Calculated properties

W adatom on free-standing monolayer 2H-MoS2 by dielectric-dependent range-separated hybrid r²SCAN (remark: a charge is only barely stable) -> ground-state charge for electron chemical potential at midgap 0.00 e, most positive stable charge state 2 e, q_min (stable charge states) -1 e
W-site Nb in free-standing 2H-WS2 single layer by HSE06 -> ground-state charge for electron chemical potential at midgap -1 e, most positive stable charge state 0.00 e, q_min (stable charge states) -1 e
S_Hf in free-standing monolayer 1T-HfS2 by HSE06 -> ground-state charge for electron chemical potential at midgap 0.00 e, most positive stable charge state 0.00 e, q_min (stable charge states) -2 e
free-standing hexagonal BN monolayer with one N atom replaced by P by rev-vdW-DF2 -> ground-state charge for electron chemical potential at midgap 0.00 e
Se_i within the layer of freestanding monolayer WSe2 (2H phase) under a biaxial compressive strain of 2% by r²SCAN+rVV10 -> ground-state charge for electron chemical potential at midgap 0.00 e
intralayer interstitial C in free-standing monolayer MoSe2 (2H phase) by dielectric-dependent range-separated hybrid r²SCAN -> ground-state charge for electron chemical potential at midgap 0.00 e, most positive stable charge state 1 e, q_min (stable charge states) 0.00 e
Cl on P's site in free-standing monolayer phosphorene by r²SCAN+rVV10 -> ground-state charge for electron chemical potential at midgap 0.00 e
free-standing Janus MoSSe ML (2H) containing Se at one Mo site by dielectric-dependent range-separated hybrid r²SCAN -> ground-state charge for electron chemical potential at midgap 0.00 e, most positive stable charge state 1 e, q_min (stable charge states) -1 e
P_Sn in free-standing monolayer 1T-SnS2 by dielectric-dependent range-separated hybrid r²SCAN -> ground-state charge for electron chemical potential at midgap 1 e, most positive stable charge state 1 e, q_min (stable charge states) -1 e
Ir on Mo's site in free-standing monolayer 2H-MoTe2 by r²SCAN+rVV10 -> ground-state charge for electron chemical potential at midgap 0.00 e
isolated Se adatom on an unsupported 1T-SnSe2 monolayer by rev-vdW-DF2 -> ground-state charge for electron chemical potential at midgap 0.00 e
As_S in free-standing monolayer 1T-ZrS2 by rev-vdW-DF2 (remark: a further charge may be stable) -> ground-state charge for electron chemical potential at midgap -1 e
an adatom of Au on the Se face on free-standing monolayer WSSe (Janus 2H) by r²SCAN+rVV10 -> ground-state charge for electron chemical potential at midgap 0.00 e
isolated O adatom on an unsupported 1T-ZrSe2 monolayer by HSE06 (remark: a lower state was found) -> ground-state charge for electron chemical potential at midgap -2 e
Cl on S's site in free-standing monolayer GaS by dielectric-dependent range-separated hybrid r²SCAN -> ground-state charge for electron chemical potential at midgap 1 e, most positive stable charge state 1 e, q_min (stable charge states) -1 e
free-standing single layer of GaSe with one Ga atom missing by rev-vdW-DF2 -> ground-state charge for electron chemical potential at midgap -1 e